Simulation summary

At the DFT (r2SCAN) level, Ag2PbHfO4 (P-6m2) shows an effective mass of electrons of 0.46 m₀.

At the WC level, monoclinic ZrNbPd₂Si₄ (Pm) shows a formation enthalpy of -0.51 eV atom⁻¹.

At the hybrid DFT (HSE06) level, triclinic V₂AgO₆ (P1̄) (at 2 GPa) (remark: doubtful: the run may have ended in a false, metastable or unconverged electronic or spin state) shows a calculated energy gap of 0.00 eV.

At the hybrid DFT (HSE06) level, tetragonal La₄Pd₅In (P4/mmm) shows a calculated energy gap of 0.00 eV.

At the HSEsol level, orthorhombic La₄RhLi₃ (Pmm2) shows a DOS within ~0.2 eV of EF of 0.760 states/eV per atom.

According to mBEEF, cubic NiCu (Pm3̄m) has a volume of 10.9 Å³/atom.

According to DFT (r2SCAN), Ca2Ti2S3O3 (Fmm2) (remark: doubtful) has a directionally averaged hole effective mass (harmonic mean) of 0.540 m₀.

At the DFT (PBEsol) level, orthorhombic Fe₃CuPtNi₇ (Pmmm) shows a volume of 11.2 Å³/atom.

According to DFT (PBEsol), orthorhombic Ga₅InN₆ (Pmm2) has a GH of 94.22 GPa, a modulus of elasticity (Hill average) of 240.0 GPa, a VRH Poisson's ratio of 0.273, a Vickers hardness (empirical model) of 14.23 GPa and a polycrystalline longitudinal elastic wave velocity vl of 6.912 km s⁻¹.

At the r2SCAN+rVV10 level, tetragonal Y₂Zn₂Cd (P4/mbm) shows a formation enthalpy of -0.41 eV atom⁻¹.

According to hybrid DFT (HSE06), NaBiZr2O6 (C2/m) has a formation enthalpy of -2.54 eV atom⁻¹.

At the HSE12 level, tetragonal MgLiP (P4/nmm) shows an incompressibility of 63 GPa.

At the hybrid DFT (HSE06) level, trigonal Ba₃As₂S₈ (P3̄m1) (-0.75% biaxial strain in the (0001) plane) shows an effective mass of electrons of 0.40 m₀.

At the DFT (r2SCAN) level, rhombohedral Sc₃IrO₆ (R3̄) (-0.5% biaxial strain in the (0001) plane) shows a lattice parameter a of 8.835 Å, a c of 10.47 Å, a D_calc of 5.956 g cm⁻³, an average nearest-neighbor distance of 2.068 Å, a shortest Ir nearest-neighbour distance of 2.058 Å and a distance from iridium to the furthest atom in its first coordination sphere of 2.091 Å.

At the DFT (PBEsol) level, monoclinic HfV₂Te₄ (Cm) shows a formation enthalpy of -0.48 eV atom⁻¹.

At the BLYP level, orthorhombic Ca₄Ir₂NiPtN₄ (Fmmm) shows a calculated energy gap of 0.00 eV.

According to hybrid DFT (HSE06), tetragonal Ga₂Al₄P₃Sb₃ (P4̄m2) (-3.6% biaxial strain in the (001) plane) has a lattice parameter a of 3.954 Å, a c of 18.04 Å, a D_calc of 4.155 g cm⁻³, an average nearest-neighbor distance of 2.436 Å, a shortest Ga nearest-neighbour distance of 2.391 Å and a distance from gallium to the furthest atom in its first coordination sphere of 2.576 Å.

According to DFT (r2SCAN), orthorhombic Ti₅W₃CN₃ (Imm2) has a distance from nitrogen to the furthest atom in its first coordination sphere of 2.140 Å.

According to MACE-MPA-0 (machine-learned potential), tetragonal MoCoCu₂ (P4/mmm) has a C44 of 84.09 GPa, a VRH Poisson's ratio of 0.362, a polycrystalline longitudinal elastic wave velocity vl of 5.390 km s⁻¹, a polycrystalline transverse sound velocity of 2.508 km s⁻¹ and a θD^el of 360.3 K.

At the PET-MAD-S 1.6 (machine-learned potential) level, tetragonal BaV₅O₈ (P4/m) shows a volume of 10.8 Å³/atom.

At the SCAN+rVV10 level, tetragonal Ba₂FePbS₆ (P4/mmm) shows a R at 589 nm of 40.86 %, a RI at 589 nm of 1.632, an imaginary refractive index (589 nm) of 2.027, a RI at 193 nm of 1.788 and an imaginary refractive index (193 nm) of 1.498.

At the DFT (LDA) level, Ga3AlTeSe3 (P3m1) shows a calculated lowest direct band-gap energy E_dir of 0.496 eV.

According to DFT (r2SCAN), monoclinic Sn₇C₃ (Cm) has a D_calc of 5.935 g cm⁻³, an average nearest-neighbor distance of 2.238 Å, a lattice parameter a of 16.33 Å, a unit-cell edge length b of 3.525 Å, a c of 10.98 Å and a conventional unit-cell parameter β of 129.9 deg.

At the DFT (PBEsol) level, RhCu7 (P2/m) shows a D_calc of 9.707 g cm⁻³, an average nearest-neighbor distance of 2.521 Å, a lattice parameter a of 4.392 Å, a unit-cell edge length b of 2.567 Å, a c of 8.464 Å and a conventional unit-cell parameter β of 100.9 deg.